Calculated properties

r2SCAN gives barium metavanadate (C222, no. 21) a volume per atom of 16 Å³ per atom.

r2SCAN predicts that Zr5Te (C2/m) has a volume per atom of 23 Å³ per atom.

r2SCAN+rVV10 predicts that CdPbSbP (Cc) has a volume per atom of 31 Å³ per atom.

r2SCAN+rVV10 gives TiNi<sub>2</sub>Cu intermetallic (Pmmn, no. 59) a volume per atom of 12 Å³ per atom.

r2SCAN gives the silver nickel fluoride AgNiF<sub>3</sub> (Cmcm, no. 63) a volume per atom of 12 Å³ per atom.

r2SCAN predicts that cubic HoPd₃S₄ (Pm3̄n) has a volume per atom of 18 Å³ per atom.

r2SCAN gives Nb<sub>2</sub>Be intermetallic (I4/mcm, no. 140) a volume per atom of 15 Å³ per atom.

r2SCAN gives the aluminum titanium nitride Al<sub>2</sub>Ti<sub>5</sub>N<sub>3</sub> (R-3m, no. 166) (no spin) a volume per atom of 12 Å³ per atom.

r2SCAN predicts that Sc2InHf2N3 (P63/mmc) has a volume per atom of 14 Å³ per atom.

r2SCAN+rVV10 gives the bismuth aluminum telluride BiAlTe (Pnma, no. 62) a volume per atom of 32 Å³ per atom.

HSE06 predicts that InAsTe<sub>3</sub> (P2<sub>1</sub>/m, no. 11) has a volume per atom of 31 Å³ per atom.

r2SCAN gives α-neodymium(III) sulfide a volume per atom of 24 Å³ per atom.